Computed values

LiCrGe2O6 (C2/c), (001) surface, 5.1 Å film
functional: LDA+U
remark: doubtful: it includes the strain energy of another functional's geometry
surface energy σ: 1.59 J m-2

CaRhCoP2 (I-4m2)
functional: PBEsol
bulk elastic modulus: 130 GPa

Bi3S4 (R-3m)
functional: r2SCAN+D3(BJ)
E_form: -0.38 eV per atom

Nb3CN2 (Immm), (001)-oriented surface, thickness t = 4.7 Å
functional: PBEsol
work function Φ: 3.66 eV